Calculated properties

HSE06 + SOC predicts that free carriers (electrons) in Cd4MgS5 in I-4 has a 600 K Seebeck coefficient when doped to 1e+18 carriers per cubic centimeter of -380 uV/K, a 600 K Seebeck coefficient when doped to 1e+19 carriers per cubic centimeter of -192 uV/K and a 600 K Seebeck coefficient when doped to 1e+20 carriers per cubic centimeter of -61 uV/K. r2SCAN + SOC predicts that p-type carriers in WMgSr2N4 in Pmmn has a 600 K Seebeck coefficient when doped to 1e+18 carriers per cubic centimeter of 791 uV/K, a 600 K Seebeck coefficient when doped to 1e+19 carriers per cubic centimeter of 592 uV/K, a 600 K Seebeck coefficient when doped to 1e+20 carriers per cubic centimeter of 395 uV/K and a 600 K Seebeck coefficient when doped to 1e+21 carriers per cubic centimeter of 204 uV/K. HSE06 + SOC gives free carriers (electrons) in Rb2Mg(H2P2O7)2·2H2O in P-1 a 600 K Seebeck coefficient when doped to 1e+18 carriers per cubic centimeter of -497 uV/K, a 600 K Seebeck coefficient when doped to 1e+19 carriers per cubic centimeter of -301 uV/K and a 600 K Seebeck coefficient when doped to 1e+20 carriers per cubic centimeter of -126 uV/K. HSE06 + SOC predicts that holes in YMoN3 in P21/m has a 600 K Seebeck coefficient when doped to 1e+18 carriers per cubic centimeter of 717 uV/K, a 600 K Seebeck coefficient when doped to 1e+19 carriers per cubic centimeter of 518 uV/K, a 600 K Seebeck coefficient when doped to 1e+20 carriers per cubic centimeter of 324 uV/K and a 600 K Seebeck coefficient when doped to 1e+21 carriers per cubic centimeter of 148 uV/K. HSE06 + SOC gives free carriers (electrons) in strontium nickelate in P63mc a 600 K Seebeck coefficient when doped to 1e+18 carriers per cubic centimeter of -790 uV/K, a 600 K Seebeck coefficient when doped to 1e+19 carriers per cubic centimeter of -592 uV/K, a 600 K Seebeck coefficient when doped to 1e+20 carriers per cubic centimeter of -394 uV/K and a 600 K Seebeck coefficient when doped to 1e+21 carriers per cubic centimeter of -202 uV/K. r2SCAN + SOC predicts that holes in BaVO2(AsO4) in P21/c has a 600 K Seebeck coefficient when doped to 1e+18 carriers per cubic centimeter of 763 uV/K, a 600 K Seebeck coefficient when doped to 1e+19 carriers per cubic centimeter of 564 uV/K, a 600 K Seebeck coefficient when doped to 1e+20 carriers per cubic centimeter of 366 uV/K and a 600 K Seebeck coefficient when doped to 1e+21 carriers per cubic centimeter of 167 uV/K. HSE06 + SOC predicts that holes in Na2TiO3 in C2/c has a 600 K Seebeck coefficient when doped to 1e+18 carriers per cubic centimeter of 777 uV/K, a 600 K Seebeck coefficient when doped to 1e+19 carriers per cubic centimeter of 579 uV/K, a 600 K Seebeck coefficient when doped to 1e+20 carriers per cubic centimeter of 384 uV/K and a 600 K Seebeck coefficient when doped to 1e+21 carriers per cubic centimeter of 208 uV/K. HSE06 + SOC gives free carriers (electrons) in vacancy-ordered double perovskite rubidium hexabromopalladate(IV) a 600 K Seebeck coefficient when doped to 1e+18 carriers per cubic centimeter of -571 uV/K, a 600 K Seebeck coefficient when doped to 1e+19 carriers per cubic centimeter of -374 uV/K, a 600 K Seebeck coefficient when doped to 1e+20 carriers per cubic centimeter of -188 uV/K and a 600 K Seebeck coefficient when doped to 1e+21 carriers per cubic centimeter of -55 uV/K. r2SCAN + SOC gives free carriers (electrons) in barium divanadate in C2/m a 600 K Seebeck coefficient when doped to 1e+18 carriers per cubic centimeter of -794 uV/K, a 600 K Seebeck coefficient when doped to 1e+19 carriers per cubic centimeter of -595 uV/K, a 600 K Seebeck coefficient when doped to 1e+20 carriers per cubic centimeter of -397 uV/K and a 600 K Seebeck coefficient when doped to 1e+21 carriers per cubic centimeter of -201 uV/K. r2SCAN + SOC gives free carriers (electrons) in AlScSe3 in Ama2 a 600 K Seebeck coefficient when doped to 1e+18 carriers per cubic centimeter of -689 uV/K, a 600 K Seebeck coefficient when doped to 1e+19 carriers per cubic centimeter of -491 uV/K, a 600 K Seebeck coefficient when doped to 1e+20 carriers per cubic centimeter of -297 uV/K and a 600 K Seebeck coefficient when doped to 1e+21 carriers per cubic centimeter of -129 uV/K. r2SCAN + SOC predicts that p-type carriers in AlGaN2 in P3m1 has a 600 K Seebeck coefficient when doped to 1e+18 carriers per cubic centimeter of 728 uV/K, a 600 K Seebeck coefficient when doped to 1e+19 carriers per cubic centimeter of 530 uV/K, a 600 K Seebeck coefficient when doped to 1e+20 carriers per cubic centimeter of 334 uV/K and a 600 K Seebeck coefficient when doped to 1e+21 carriers per cubic centimeter of 160 uV/K. r2SCAN + SOC gives holes in BaSr3Si2 in Pmc21 (remark: The undoped crystal's own electrons and holes change the coefficient by 10 μV/K or more up to 10¹⁹ per cm³ at 600 K and up to 10²⁰ at 900 K, and the second set's often at heavier doping and lower temperature too. Those values, of which some even have their sign reversed, hang on the gap, and on giving electrons and holes the same relaxation time. r2SCAN usually makes a gap too narrow. HSE06 gives these bands a gap of 0.56 eV) a 600 K Seebeck coefficient when doped to 1e+18 carriers per cubic centimeter of 116 uV/K, a 600 K Seebeck coefficient when doped to 1e+19 carriers per cubic centimeter of 318 uV/K, a 600 K Seebeck coefficient when doped to 1e+20 carriers per cubic centimeter of 158 uV/K and a 600 K Seebeck coefficient when doped to 1e+21 carriers per cubic centimeter of 73 uV/K.